Compound & Symmetry & System & Method & D(E) averaged from about 0.4 eV below to about 0.4 eV above E_F [states/eV per atom] \\
\hline
ordered Zr₀.₅Ti₀.₅SeTe & P3m1, #156 & S_Te (next to 3 Ti), substituted fraction x = 1/8 & r2SCAN+D3(BJ) & 0.348 \\